Computed values

At the r2SCAN+rVV10 level, the Lu_W defect in wolframite-type MgWO4 [P2/c, monoclinic] (1 in 8) shows a total spin magnetic moment of the cell of 3 μB and a largest local magnetic moment (spin contribution) of 0.750 μB.
According to HLE16, the Vac_Sr× defect in BaSr2CrF8 [P-1, triclinic] (36-atom cell) has a total spin magnetic moment of the cell of 10 μB and a largest local magnetic moment (spin contribution) of 3.912 μB.
At the r2SCAN-L level, Ta2WVS8 [P-6m2, hexagonal] shows a degree of spin polarisation around EF of -15.96 % and a largest local magnetic moment (spin contribution) of 0.969 μB.
At the r2SCAN level, Ti2NiAu (1 1 0) [P4mm, tetragonal] (4.5 Å film) shows a vacuum work function of 4.23 eV.